Computed values

Calculations on near-interface trivalent silicon (two Si back bonds, one O back bond), HfO2/SiO2 bilayer on Si(001) (0.5 Å into the Si from interface 4, the lower (001) face of Si against SiO2, total charge 0, reaction: Si-H + H2O → Si-OH + H2) with HISS + transition-state theory with a kT/h prefactor (remark: one path at one site in one model; the molecule starts bonded to another atom; not checked against measurements) yield a log10 of the ZPE-corrected forward rate constant in s⁻¹ at 125 °C of -18.1 and a log10 of the ZPE-corrected forward rate constant in s⁻¹ at 400 °C of -5.2.
Calculations on Mo on Si's site in 3C-SiC (F-43m) with DD-RSH-CAM (remark: less sure for a partly filled d or f shell) yield an E(+2/+1) - E_VBM of 0.73 eV, an E_CBM - E(+2/+1) of 1.71 eV, an E(+1/0) - E_VBM of 1.33 eV and an E_CBM - E(+1/0) of 1.12 eV.
With PBEsol ΔSCF on r2SCAN+rVV10 geometries, we obtain for a C atom (bonded to H, O and C, and to 2 Mo of the surface) of intact adsorbed MeCHO on Mo(110) slab with a p(2×1) array of O adatoms in threefold-coordinated hollows (½ monolayer) (coverage 0.89 per nm²) (remark: not checked against measurements) a core-level C 1s binding-energy shift (relative to C bonded to H, O and C in gaseous MeCHO, after adding the adsorbate-free surface's work function) of -3.77 eV.
Calculations on the Σ3 (111)[1-10] symmetric tilt grain boundary in CsCl-type IrAl (pulled along its normal at 0 K with the lateral lattice held, 32-site bicrystal 4.2 Å across at its narrowest with boundaries 14 Å apart, 450 eV cutoff, strain counted from the clean bicrystal's length, tension positive) with PBEsol yield a normal stress under 16.5% tensile strain of 29.8 GPa.
With HSE06-D3(BJ)//r2SCAN+rVV10, we obtain for the etch step (*Si)CF3 + HF(g) → *SiF + CHF3(g) (HF breaking the last C-Si back bond; once the site has reacted with 2 F2; C in place of the reacting Si atom) on (100) silicon with a 2×1 dimer reconstruction and every dimer atom singly F-terminated (1.18 nm² cell) (remark: not checked against measurements; may include the relief of strain in an etched pit) an overall reaction energy (isolated reactants to isolated products) of -1.51 eV, a reaction energy ΔEr (free reactants to adsorbed products, desorption excluded) of -1.73 eV and an energy required to desorb the volatile reaction product of 0.22 eV.
With RPBE//rev-vdW-DF2, we obtain for the reaction Ru(C6H6)(chd)* → Ru(C6H6)* + chd* on Ru(0001) precovered with 1.3 chd per nm² (1.59 nm² cell, chd: 1,3-cyclohexadiene) (remark: the search may have missed a lower arrangement of the layer; only an estimate, as no saddle converged) a transition-state energy referenced to the vapor-phase reactant of 4.43 eV.
Calculations on CoCp(CO)2 adsorbed on fluorinated wurtzite ZnO(10-10), with 11.9 F per nm² (coverage 0.75 per nm², intact) with r2SCAN+rVV10 (remark: the surface is metastable, as it has a lower form; a bond of the surface opens) yield a Q_Bader(adsorbate), net of 0.34 e and a VL shift upon adsorption of -1.94 eV.
Calculations on the gas-phase reaction ZnMeCl → ZnCl + Me with a collision-limit estimate on CCSD(T)//PBE0-D3(BJ) (remark: not checked against measurements) yield a log10 k∞ (s⁻¹), upper bound, 200 °C of -18.2, a log10 k∞ (s⁻¹), upper bound, 300 °C of -11.9 and a log10 k∞ (s⁻¹), upper bound, 400 °C of -7.5.